{"formula": "Na2GeSeTe", "sg": "P21/m", "xc": "SCAN+rVV10", "remark": "doubtful: it includes the strain energy of another functional's geometry", "ΔEf [eV/atom]": -0.73}
{"formula": "orthorhombic BeHg4STe4", "sg": "Imm2, No. 44", "xc": "SOGGA", "ΔEf [eV/atom]": -0.14}
{"formula": "orthorhombic Au2PtTi", "sg": "Cmcm, No. 63", "xc": "SOGGA11", "ΔEf [eV/atom]": -0.50}
{"formula": "cubic AlCu5", "sg": "F-43m, No. 216", "xc": "r2SCAN", "ΔEf [eV/atom]": 0.02}
{"formula": "monoclinic B2Cu2SSe2Te", "sg": "C2, No. 5", "xc": "PET-MAD-S 1.6 (machine-learned potential)", "ΔEf [eV/atom]": -0.17}
{"formula": "rhombohedral Ga5N2P3", "sg": "R3m, No. 160", "xc": "BEEF-vdW", "ΔEf [eV/atom]": -0.21}
{"formula": "hexagonal Al2Y", "sg": "P6/mmm, No. 191", "xc": "r2SCAN", "ΔEf [eV/atom]": -0.56, "expt.": "Al2Y (Fd-3m): formation enthalpy = -151 kJ/mol (298 K)"}
{"formula": "Sr4Ir2Pt2C3N", "sg": "Fmmm", "xc": "PBEsol", "ΔEf [eV/atom]": -0.30}